Calculated properties

formula & space group & theory & energy of mixing from Ag and Pd in the P63/mmc structure [meV/atom] \\
\hline
Ag3Pd5 intermetallic & Imm2 & PET-MAD-S 1.6 (machine-learned potential) & -35.04 \\